ωB97M-V/SMD//B3LYP-D4 with no outer waters run on aqueous [Sn(C2H6O7P2)(OH)(H2O)]⁻ ion, distorted seesaw, singlet, ligand bound by 2 phosphoryl O, protonated at alcohol O and phosphoryl O ×2; ligand, in any protonation state: 1-hydroxyethane-1,1-diphosphonate finished: minimum Wiberg bond order for Sn–O(P) bonds to the ligand = 0.38, WBI_max(Sn–O_P), ligand phosphoryl O = 0.43, WBI of the Sn–O(hydroxide) bond = 0.51, Wiberg bond order between Sn and coordinated water = 0.15